Bi₂Sb₄Te₉ in Cm, two-dimensional (2D) nanosheet, 2 layers thick
functional: r2SCAN+D3(BJ)
energy of cleavage: 0.31 J m-2

hcp Ru in P63/mmc, (10-10) surface, 9.3 Å film
functional: EAM (force field)
γ_surf: 2.93 J m-2

InGa3AlSb5 in Cm, Si substituting for Sb (next to 1 Ga and 3 In), 1 in 15
functional: SevenNet-l3i5 (machine-learned potential)
substitutional energy: 0.47 eV

Pb₃Se₂Te in C2/m, Na replacing Pb (site 2 of 2), 1 in every 15 substituted
functional: DFT-PBE
a: 7.734 Å
lattice parameter b: 13.38 Å
c: 4.452 Å
mean distance between the dopant and its 6 nearest neighbours: 3.150 Å
relative change in volume per atom: -1.527 %

MnAsO₃ in R3m
functional: DFT (LDA)
density of electronic states g(E) within roughly 0.4 eV on either side of the Fermi level: 0.215 states/eV per atom
spin polarisation in the vicinity of the Fermi level: 27.33 %
largest on-site spin moment: 3.526 μB

WMoGeSi₃ in P4mm
functional: PW91
remark: doubtful: it includes the strain energy of another functional's geometry
formation energy per atom: -0.25 eV atom⁻¹

NaMgAs in P4/nmm, (001) surface, 7.2 Å film
functional: DFT-PBE
average distance from each atom to its closest neighbor: 2.903 Å
film thickness t from the outermost nuclear positions: 4.993 Å
minimum atomic pair distance r_min: 2.727 Å

(110)-oriented rock-salt zirconium(III) nitride surface in Fm3̄m, 6.5 Å thick film
functional: LDA (VWN)
remark: doubtful: it includes the strain energy of another functional's geometry
γ_surf: 3.10 J m-2

(112̄0)-oriented CaCd₂P₂ surface in P3̄m1, 8.5 Å thick film
functional: DFT-PBEsol
ionisation energy: 4.34 eV

Ni3Si in Pm-3m, (111) surface, 8.1 Å film
functional: DFT (LDA)
theoretical energy band gap: 0.00 eV
experiment: bulk Ni3Si (Pm-3m): band gap = 0 eV (metallic, no gap)

RuIrBr₆ in P3̄1m, neutral interstitial Ir, 24-atom supercell, elemental reference states
functional: r2SCAN+D3(BJ)
defect formation enthalpy ΔH_f: 3.30 eV

Sc₂Ge₂S₅, Br replacing S (next to 3 Sc) in a sheet, 1 in every 20 substituted
functional: DFT-PBEsol
substitutional energy: 0.25 eV